MoS in P63/m, no. 176 by r²SCAN+D4 -> energy above competing phases 148 meV/atom, states at Fermi level 0.45 per eV per atom
K2Zn3H8 in Pc by HSE06 -> theoretical least direct gap 5.00 eV
Ti3Au2N2 in P-3m1 by r2SCAN -> density 10.43 g/cm³, energy above competing phases 81 meV/atom, cohesive energy 5.59 eV/atom, states at Fermi level 0.49 per eV per atom
K2Sr14Ge3Te9 in P1 by r²SCAN+rVV10 -> energy of formation -1.46 eV per atom
TaCd2F6 in P-1, no. 2 by r²SCAN+rVV10 -> theoretical band gap 0.38 eV
BiSc(10-10) surface in P63/mmc, no. 194 by r2SCAN (remark: on (10−10), N next to Sc, H to Bi) -> energy of NH3's fragments side by side in r2SCAN -1.21 eV
SrMnSiO5 in P-1 by r2SCAN -> net moment 0.00 μB per atom
HfOSe in P213, no. 198 by r²SCAN+rVV10 -> shear modulus 62 GPa, Young's modulus 164 GPa
A-La2O3, element: O, temperature: 1200, vacancies: 2 by PET-MAD corrected by r²SCAN, by classical dynamics -> log10 of O's tracer diffusion coefficient (or its upper limit) at 1200 K with 2% of its sites empty, in dynamics under a potential corrected by DFT -6.20 cm²/s, log ionic conductivity of O (or its upper limit) at 1200 K with 2% of its sites empty -0.82 log₁₀ of S/cm
Pt4NbTa in C2/m, no. 12 by r2SCAN -> bulk modulus 270 GPa
HfCa2O4 in Pbam, no. 55 by HSEsol -> energy of formation -3.43 eV per atom
CuO2 in P21/c, no. 14 by r²SCAN+U+rVV10 -> largest atomic moment 0.65 μB, magnetisation 0.00 T, lead of parallel spins over the best other order -14 meV per magnetic atom
RuAl6 in Cmcm by r2SCAN -> net moment 0.00 μB per atom
RhBO3 in R-3c, no. 167 by HSE06 -> net moment 0.00 μB per atom
CoAgTe4(101) surface in P21/c, no. 14 by r²SCAN+rVV10 -> surface energy 0.61 J/m²
Al7Ta4Hf2 in R-3m, no. 166 by r2SCAN -> bulk modulus 152 GPa
PdMg6Te35O78 in P1, no. 1 by r2SCAN -> net moment 0.00 μB per atom
BiSr2 in P4/nmm, no. 129 by r2SCAN -> bulk modulus 27 GPa
Ru3Al in P63/mmc, (20-21) surface by r2SCAN -> surface energy 2.26 J/m²
Ni5Mn in Cmmm, no. 65 by r2SCAN -> elongation of the equilibrium shape 1.02, flatness of the equilibrium shape 1.01, mean surface energy of the equilibrium shape 2.28 J/m², formation energy of a 5 nm particle 0.072 eV per atom, sphericity of the equilibrium shape 0.94
Sr4Sm4Ga3AlO16 in P1 by rev-vdW-DF2 -> energy of formation -3.01 eV per atom
LaInN2 in Pna21 by HSEsol -> volume 17.9 Å³ per atom
Ba3Ge4Se in I4/mcm, no. 140 by HSE06 -> theoretical least direct gap 0.83 eV, theoretical band gap with spin-orbit coupling 0.84 eV
NaFe7Co16Sn7P in F-43m by r2SCAN -> bulk modulus 174 GPa
CaY3CuAu3GaSi3 in P63/mmc, (10-11) surface by r2SCAN -> surface energy 1.14 J/m²
KCuSnTe2 in Pnma by r²SCAN+rVV10 -> volume 31.7 Å³ per atom
Ac2Mg2O5 in Ima2 by r²SCAN+U -> density 7.40 g/cm³, energy above competing phases 58 meV/atom
Hf2Se3(100) surface in Fddd, no. 70 by r2SCAN -> surface energy 0.51 J/m²
GaIn2Zn2As3Te2 in C2, no. 5 by r²SCAN+rVV10 -> shear modulus 29 GPa, Young's modulus 75 GPa
Al2TmGe2 in P-3m1, no. 164 by r2SCAN (remark: 4f levels left out) -> theoretical band gap 0.00 eV
Pd13Fe3 in Amm2, no. 38 by r2SCAN -> shear modulus 60 GPa, Young's modulus 163 GPa
PtPd2B(100) surface in C2221, no. 20 by r2SCAN -> adsorption energy of H by r2SCAN -0.50 eV, adsorption energy of S by r2SCAN -1.38 eV, adsorption energy of H less that of S by r2SCAN 0.88 eV